Computed values

Calculations on the (010) face of niobium vanadium carbide NbVC (C2/m) (4.5 Å thick) with r²SCAN+D3(BJ)-ATM (remark: doubtful: it includes the strain energy of another functional's geometry) yield a surface energy γ of 3.25 J/m2.

With HSE, we obtain for the (11-20) face of magnesium boride MgB (R-3m) (7.8 Å thick) (remark: doubtful: it includes the strain energy of another functional's geometry) a surface energy γ of 1.73 J/m2.

Calculations on the (100) face of tantalum ruthenium germanide TaRu2Ge (I4/mmm) (10.3 Å thick) with r²SCAN+SOC yield a surface energy γ of 2.41 J/m2.

With HSE, we obtain for the (10-11) face of hexagonal germanium dioxide (13.8 Å thick) a surface energy γ of 1.51 J/m2.

Calculations on the (110) face of intermetallic SnAu (Pm-3m) (12.3 Å thick) with r²SCAN yield a surface energy γ of 0.39 J/m2.

Calculations on the (110) surface of Pt3Sb2 (Ibam) (11.1 Å film) with GGA-PBEsol yield a surface energy γ of 1.52 J/m2.

Calculations on the (11-20) face of thallium bromide (P63/mmc) (11.2 Å thick) with GGA-PBEsol yield a surface energy γ of 0.15 J/m2.

With GGA-PBEsol, we obtain for the (100) face of intermetallic Nb2Cu (I4/mcm) (12.5 Å thick) a surface energy γ of 2.46 J/m2.

Calculations on the (101) face of rutile tin dioxide (10.7 Å thick) with PBEsol+D3(BJ) (remark: doubtful: it includes the strain energy of another functional's geometry) yield a surface energy γ of 1.98 J/m2.

Calculations on the (111) face of intermetallic PuRh3 (Pm-3m) (11.4 Å thick) with LDA (VWN) (remark: doubtful: it includes the strain energy of another functional's geometry) yield a surface energy γ of 2.32 J/m2.

Calculations on the (010) face of hafnium zirconium titanium nitride Hf2ZrTiN2 (Amm2) (3.7 Å thick) with MACE-MPA-0 (machine-learned potential) yield a surface energy γ of 2.07 J/m2.

With HISS, we obtain for the (100) face of ytterbium copper silicide YbCu2Si2 (I4/mmm) (7.8 Å thick) (remark: doubtful: it includes the strain energy of another functional's geometry) a surface energy γ of 1.43 J/m2.

Calculations on the (001) surface of MoCo5Pt6 (Immm) (5.7 Å film) with EAM (force field) yield a surface energy γ of 2.41 J/m2.

Calculations on the (110) face of intermetallic Sc2Zr2Ag (I4/mmm) (9.0 Å thick) with r²SCAN yield a surface energy γ of 1.34 J/m2.

With r²SCAN, we obtain for the (110) surface of TiPdAu (I4mm) (9.4 Å film) a surface energy γ of 1.57 J/m2.

With HSE, we obtain for the (11-20) face of zinc molybdenum fluoride ZnMoF6 (R-3) (13.0 Å thick) (remark: doubtful: it includes the strain energy of another functional's geometry) a surface energy γ of 0.55 J/m2.